Simulation summary

Crystal; Symmetry; Method; Result
rhombohedral CdCN2; R-3m, rhombohedral; r2SCAN; "density-of-states mass of the electrons 0.76 mₑ; electron mass in the lightest direction 0.68 mₑ; electron mass in the heaviest direction 0.70 mₑ; electrons' distance to the next band at their edge 4.05 eV; density-of-states mass of the holes 5.61 mₑ; hole mass in the lightest direction 0.57 mₑ"
3R-WS2; R3m, rhombohedral; r²SCAN+D4; "density-of-states mass of the electrons 2.24 mₑ; electrons' least distance to the next band, among the states near their edge 0.85 eV; electron mass in the lightest direction 0.56 mₑ; electron mass in the heaviest direction 0.64 mₑ; electrons' distance to the next band at their edge 1.12 eV; density-of-states mass of the holes 0.68 mₑ"
monoclinic NiCr2Se3S; Cm, monoclinic; r2SCAN; "density-of-states mass of the electrons 2.32 mₑ; electron mass in the lightest direction 1.05 mₑ; electron mass in the heaviest direction 3.19 mₑ; electrons' distance to the next band at their edge 0.31 eV; density-of-states mass of the holes 1.43 mₑ; hole mass in the lightest direction 0.52 mₑ"
orthorhombic SiTeSe; I212121, orthorhombic; r²SCAN+rVV10; "density-of-states mass of the electrons 0.61 mₑ; electron mass in the lightest direction 0.35 mₑ; electron mass in the heaviest direction 1.25 mₑ; electrons' distance to the next band at their edge 0.59 eV; density-of-states mass of the holes 1.66 mₑ; hole mass in the lightest direction 0.73 mₑ"